DFT results

GaAlNSb (space group Pmc21) | DFT-PBEsol (remark: without LO-TO splitting) | top zone-centre optical mode: 723 cm-1
YLuSi2 (space group Amm2) | DFT-PBEsol (remark: without LO-TO splitting) | top zone-centre optical mode: 361 cm-1
vacancy-ordered double perovskite Rb2PtCl6 (space group Fm-3m) | r2SCAN+D3(BJ)-ATM (remark: without LO-TO splitting) | top zone-centre optical mode: 342 cm-1
AgCu7 (space group P2/m) | PET-OMat-S (machine-learned potential) (remark: without LO-TO splitting) | top zone-centre optical mode: 253 cm-1
HgZrF6 (space group P-31c) | SevenNet-l3i5 (machine-learned potential) (remark: without LO-TO splitting) | top zone-centre optical mode: 614 cm-1
CdMg2ZnS4 (space group P3m1) | optPBE-vdW (remark: without LO-TO splitting) | top zone-centre optical mode: 376 cm-1
PdAg2Zn2 (space group R-3m) | PET-OMat-S (machine-learned potential) (remark: without LO-TO splitting) | top zone-centre optical mode: 173 cm-1
BaEr2CuO5 (space group Immm) | PET-OMat-S (machine-learned potential) (remark: without LO-TO splitting) | top zone-centre optical mode: 776 cm-1